First-principles data

Q: What does LDA give for C20H20S2 in P-1 (at 2 GPa)?
A: The computed smallest direct gap is 2.435 eV.

Q: What does PBEsol give for CsY2TlSe4 in P-6m2?
A: The computed smallest direct gap is 2.159 eV.

Q: What does r²SCAN give for Nb1 O9 Sr4 Ta1 in P3c1?
A: The computed smallest direct gap is 4.444 eV.

Task: estimate the HSE06 result for Cu2 Hg1 S2 Se1 Si1 Te1 in Cm (+3% strain applied along the [001] axis).
Answer: computed smallest direct gap 1.298 eV, elastic strain energy 3.855 meV per atom and applied uniaxial stress (σ > 0 for tension) 1.858 GPa

Task: estimate the AM05 result for Li1 Lu1 O2 in I4_1/amd (ε_biax = +0.75% in the (110) plane).
Answer: computed smallest direct gap 3.975 eV

Q: What does rev-vdW-DF2 give for F6 Hg3 S2 Si1 in P-3m1?
A: The computed smallest direct gap is 2.945 eV.

Task: estimate the SCAN+rVV10 result for Ge1 Li2 S4 Sn1 in Cm (ε_biax = -1.5% in the (100) plane).
Answer: computed smallest direct gap 2.435 eV

Task: estimate the HSE06+D3(BJ) result for Al1 Cl3 in P2_1/c (under an applied pressure of 8 GPa).
Answer: computed smallest direct gap 5.636 eV and hole effective mass m_h* harmonically averaged over directions 1.209 m₀